Calculated properties

Q: What does r2SCAN meta-GGA give for TlZr$_{4}$C$_{2}$(130) (Cmcm, #63)?
A: The WF is 3.6 eV.

Task: estimate the DFT (PBEsol) result for AgCu$_{4}$Zr(110) (F$\bar{4}$3m, #216).
Answer: WF 4.5 eV

Task: estimate the r2SCAN meta-GGA result for the (011) surface of RhSi (Pnma).
Answer: WF 4.7 eV

Task: estimate the r2SCAN meta-GGA result for Pt$_{8}$Si$_{2}$B(31$\bar{1}$) (C2/m, #12).
Answer: WF 5.2 eV

Q: What does r2SCAN meta-GGA give for CdAg$_{6}$(21$\bar{3}$1) (R$\bar{3}$, #148)?
A: The WF is 4.3 eV.

Task: estimate the r2SCAN meta-GGA result for the (110) surface of FeB-type HfSi (Pnma).
Answer: WF 3.8 eV

Task: estimate the r2SCAN meta-GGA result for Zr$_{3}$Sc$_{2}$N$_{4}$(40$\bar{1}$) (C2/m, #12).
Answer: WF 2.6 eV

Task: estimate the r2SCAN meta-GGA result for ZrTm$_{4}$N$_{5}$(31$\bar{2}$) (C2/m, #12).
Answer: WF 2.0 eV